{"compound": "C14 TaCo2", "space_group": "P63/mmc", "system": "Zr substituting for Co (site 1 of 2), 1 in 24", "method": "HSE06", "density of states within about 0.4 eV of the Fermi energy [states/eV per atom]": 0.498, "spin polarization near EF [%]": 22.20, "total spin magnetic moment of the cell [Bohr magnetons]": 46.79, "max. atomic spin moment ms [Bohr magnetons]": 2.186}